First-principles data

hybrid DFT (HSE06) run on Pd₃Mg₂Sb (space group P3̄m1), (112̄0) face, 4.5 Å thick layer (remark: doubtful) finished: density of states within about 0.2 eV of the Fermi energy = 0.244 states/eV per atom
r2SCAN+rVV10 run on Co₄Mn (space group I4/m), (110) face, 3.9 Å thick layer finished: density of states within about 0.2 eV of the Fermi energy = 0.675 states/eV per atom, spin polarization ratio near the Fermi energy = -65.06 %, maximum site-projected spin moment = 3.549 Bohr magnetons
DFT (PBEsol) run on Ir2CoPt (space group R3m), (11-20) surface, 6.7 Å film finished: density of states within about 0.2 eV of the Fermi energy = 1.437 states/eV per atom, spin polarization ratio near the Fermi energy = -15.71 %, maximum site-projected spin moment = 1.904 Bohr magnetons
DFT (PBEsol) run on Ta3In (space group P4/mmm), (110) surface, 12.1 Å film finished: density of states within about 0.2 eV of the Fermi energy = 0.729 states/eV per atom
DFT (PBEsol) run on Ga₂Pd₂Ba₃ (space group Immm) finished: density of states within about 0.2 eV of the Fermi energy = 0.600 states/eV per atom
DFT (LDA) run on Pt₂TiScCa (space group I4̄m2), (100) face, 13.1 Å thick layer finished: density of states within about 0.2 eV of the Fermi energy = 1.050 states/eV per atom
hybrid DFT (HSE06) run on Pd₂LaCaAs₂ (space group P3̄m1), (112̄0) face, 4.3 Å thick layer finished: density of states within about 0.2 eV of the Fermi energy = 0.777 states/eV per atom
DFT (LDA) run on Ga₂CoTi (space group Cmcm), (001) face, 6.2 Å thick layer finished: density of states within about 0.2 eV of the Fermi energy = 0.765 states/eV per atom